Simulation summary

Q: What does DFT-r2SCAN give for Ti<sub>8</sub>C<sub>3</sub>N<sub>2</sub> (space group #12)?
A: The bulk modulus is 181 GPa.

Q: What does r²SCAN+rVV10 give for the Rb<sub>3</sub>KSr<sub>3</sub>Bi(CO<sub>3</sub>)<sub>4</sub>SF<sub>3</sub>(010) surface (space group #25)?
A: The surface energy is 0.28 J/m2.

Task: estimate the DFT-r2SCAN result for the titania-OI(010) surface (space group #61).
Answer: surface energy 0.81 J/m2
In the lab, TiO2 (brookite, Pbca) shows a mean surface energy of 1 J/m² (calorimetry).

Q: What does DFT-HSE06 give for BaNiO3 (space group P63cm) (temperature: 300)?
A: The lattice thermal conductivity in its best direction at 300 K by the Boltzmann equation in HSE06 is 35.34 W/(m K), the mean lattice thermal conductivity with one isotope of each element at 300 K by the Boltzmann equation in HSE06 is 15.94 W/(m K), the share of the heat-carrying phonons' scattering that is by four-phonon collisions at 300 K by the Boltzmann equation in HSE06 is 7.9 %, the free path beyond which half of the heat is carried at 300 K by the Boltzmann equation in HSE06 is 16.9 nm and the lattice thermal conductivity along c at 300 K by the Boltzmann equation in HSE06 is 35.34 W/(m K).

Q: What does Boltzmann equation in r²SCAN give for Ce2Ta3Nb3S12 (space group P-62m) (temperature: 300) (remark: without scattering by spins)?
A: The mean lattice thermal conductivity at 300 K by the Boltzmann equation in r2SCAN is 10.35 W/(m K), the lattice thermal conductivity in r2SCAN at 300 K in the worst direction is 3.51 W/(m K) and the ratio of the lattice thermal conductivity in r2SCAN at 300 K in the best direction to that in the worst is 3.9.

Q: What does DFT-r2SCAN give for BaLaO<sub>2</sub> (space group #166)?
A: The shear modulus is 52 GPa and the Young's modulus is 131 GPa.

Q: What does DFT-r2SCAN give for Hf<sub>2</sub>CN (space group #123)?
A: The bulk modulus is 266 GPa.

Q: What does isotropic Eliashberg theory in r²SCAN give for Rb<sub>2</sub>BaCu (space group #164) (spin-orbit: if heavy)?
A: The superconducting temperature by isotropic Eliashberg theory in r2SCAN, with any correction for spin-orbit coupling is 0.0 K.

Q: What does DFT-r2SCAN give for the (100) surface of Hf2Ni (space group I4/mcm) (no spin)?
A: The surface energy is 2.14 J/m2.

Task: estimate the r²SCAN+rVV10 result for CdWN2 (space group P63mc) (no spin).
Answer: density 11.34 g/cm³, cohesive energy 5.07 eV/atom and states at Fermi level 0.136 per eV per atom

Q: What does DFT-r2SCAN give for Ir<sub>3</sub>PtGe<sub>4</sub> (space group #6)?
A: The magnetic moment is 0.00 μB/atom.

Q: What does Boltzmann equation in r²SCAN+U give for tungsten(IV) oxide (WO<sub>2</sub>) (space group #225) (temperature: 300) (remark: without scattering by spins)?
A: The mean lattice thermal conductivity in r2SCAN+U at 300 K is 45.2 W/(m K), the lattice thermal conductivity in its worst direction at 300 K by the Boltzmann equation in r2SCAN+U is 45.19 W/(m K) and the ratio of the best direction's lattice thermal conductivity to the worst's at 300 K by the Boltzmann equation in r2SCAN+U is 1.00.

Task: estimate the DFT-r2SCAN result for Ti3N5 (space group P4/nmm).
Answer: shear modulus 95 GPa and Young's modulus 245 GPa

Q: What does DFT-HSE06 give for Li<sub>3</sub>SeF (space group #221)?
A: The volume is 12.4 Å³/atom.

Task: estimate the r²SCAN+U result for Mg<sub>7</sub>VO<sub>8</sub> (space group #225).
Answer: volume 9.4 Å³/atom

Task: estimate the r²SCAN+rVV10 result for HgAuGaTe<sub>2</sub>I<sub>2</sub> (space group #4).
Answer: formation energy -0.26 eV/atom

Q: What does Boltzmann equation in PET-MAD, on a structure that the potential relaxed and DFT didn't give for lithium metaborate (LiBO<sub>2</sub>) (space group #115) (temperature: 300, grain: 20)?
A: The share of the lattice thermal conductivity that is tunnelling between modes at 300 K by the Boltzmann equation in a learned potential is 0.18 %, the share of the heat-carrying phonons' scattering that is by four-phonon collisions at 300 K by the Boltzmann equation in a learned potential is 2.9 %, the free path beyond which half of the heat is carried at 300 K by the Boltzmann equation in a learned potential is 63.2 nm, the lattice thermal conductivity along a at 300 K by the Boltzmann equation in a learned potential is 154.22 W/(m K), the lattice thermal conductivity along b at 300 K by the Boltzmann equation in a learned potential is 154.22 W/(m K) and the lattice thermal conductivity along c at 300 K by the Boltzmann equation in a learned potential is 40.08 W/(m K).

Q: What does r²SCAN+rVV10 give for InGeSe<sub>3</sub> (space group #162)?
A: The formation energy is -0.52 eV/atom.

Task: estimate the r²SCAN+U result for La2Cu2O5 (space group P-1) (temperature: 300) (remark: without scattering by spins).
Answer: lattice thermal conductivity in its best direction at 300 K by the Boltzmann equation in r2SCAN+U 2.34 W/(m K), mean lattice thermal conductivity with one isotope of each element at 300 K by the Boltzmann equation in r2SCAN+U 1.99 W/(m K), lattice thermal conductivity along a at 300 K by the Boltzmann equation in r2SCAN+U 1.93 W/(m K), lattice thermal conductivity along b at 300 K by the Boltzmann equation in r2SCAN+U 2.29 W/(m K) and lattice thermal conductivity along c at 300 K by the Boltzmann equation in r2SCAN+U 1.78 W/(m K)

Q: What does DFT-r2SCAN give for Ca2Y2Sc2ZrTiO12 (space group Pc)?
A: The static dielectric constant is 32.1.

Q: What does DFT-HSE06 give for Mg<sub>2</sub>SnTa<sub>2</sub>O<sub>9</sub> (space group #9)?
A: The magnetic moment is 0.00 μB/atom.

Task: estimate the DFT-r2SCAN result for PrRe4Si2 (space group Cmmm).
Answer: volume 17.2 Å³/atom

Q: What does DFT-PBEsol give for ScW<sub>2</sub>B<sub>4</sub> (space group #71)?
A: The formation energy is -0.70 eV/atom.

Task: estimate the DFT-HSE06 result for Rb<sub>2</sub>PdAs<sub>2</sub> (space group #63).
Answer: theoretical least direct gap 1.78 eV